{"formula": "cubic diamond (carbon)", "case": "Pt_{C}, charge -2, spin 1, about C3v symmetry, nucleus: C with 4 C at 1.52 to 1.55 Å, 3.94 Å from the atom with the most spin, mean of 6 alike", "xc": "DD-PBE0 on HSE06 geometries", "remark": "the ground state is unsure", "isotropic ¹³C hyperfine coupling a [MHz]": 22.7, "axial ¹³C hyperfine coupling b (A∥ = a + 2b) [MHz]": 1.52, "net spin on the atom (in its Voronoi cell) [electrons]": 0.028}
{"formula": "c-boron nitride", "case": "C_{N}–C_{N} pair, charge +1, spin 1/2, about C2v symmetry, nucleus: C with 3 B at 1.57 to 1.59 Å, part of the defect and with the most spin, mean of 2 alike", "xc": "DD-PBE0 on HSE06 geometries", "isotropic ¹³C hyperfine coupling a [MHz]": 5.22, "axial ¹³C hyperfine coupling b (A∥ = a + 2b) [MHz]": 22.1, "net spin on the atom (in its Voronoi cell) [electrons]": 0.159}
{"formula": "4H-SiC", "sg": "P63mc", "case": "As on Si's site next to vanadium (V, which isn't a vacancy) on Si's site, 4H polytype, charge +1, spin 1/2, on the hexagonal site of Si and the quasi-cubic site of Si, about Cs symmetry, nucleus: C with 3 Si at 1.87 Å and 1 V at 1.97 Å, 1.97 Å from the atom with the most spin", "xc": "hybrid DFT (HSE06)", "isotropic ¹³C hyperfine coupling a [MHz]": -17.5, "axial ¹³C hyperfine coupling b (A∥ = a + 2b) [MHz]": 1.67, "net spin on the atom (in its Voronoi cell) [electrons]": -0.009, "net s spin on the atom (in its PAW sphere) [electrons]": -0.003, "net p spin on the atom (in its PAW sphere) [electrons]": -0.016}
{"formula": "zinc-blende GaAs", "sg": "F-43m", "case": "C on As's site next to a vacancy of As, charge -1, spin 1/2, about C1 symmetry, nucleus: C with 4 Ga at 1.98 to 2.07 Å, part of the defect, 4.67 Å from the atom with the most spin", "xc": "r2SCAN on HSE06 geometries", "remark": "this charge is never the stable one; in a test radical the isotropic part was over 25% off the all-electron value", "isotropic ¹³C hyperfine coupling a [MHz]": 0.21, "axial ¹³C hyperfine coupling b (A∥ = a + 2b) [MHz]": 0.33}
{"formula": "bixbyite diindium trioxide", "sg": "Ia-3", "case": "Ti_{In}–C_{O} pair, charge +2, spin 1/2, on the In site with 6 O at a mean 2.19 Å, about C1 symmetry, nucleus: C with 1 O at 1.37 Å, 1 Ti at 1.99 Å and 2 In at 2.40 to 2.46 Å, part of the defect and with the most spin", "xc": "PBEsol on HSE06 geometries", "isotropic ¹³C hyperfine coupling a [MHz]": 35.5, "axial ¹³C hyperfine coupling b (A∥ = a + 2b) [MHz]": 41.1, "net spin on the atom (in its Voronoi cell) [electrons]": 0.493}
{"formula": "baddeleyite (zirconium(IV) oxide)", "case": "C_{O}–Al_{Zr} pair, charge +2, spin 1/2, on the O site with 3 Zr at a mean 2.09 Å, about C1 symmetry, nucleus: C with 2 O at 1.34 to 1.38 Å, 1 Al at 1.94 Å and 1 Zr at 2.63 Å, part of the defect and with the most spin", "xc": "r2SCAN on HSE06 geometries", "remark": "in a test radical the isotropic part was over 25% off the all-electron value", "isotropic ¹³C hyperfine coupling a [MHz]": 101, "axial ¹³C hyperfine coupling b (A∥ = a + 2b) [MHz]": 55.3}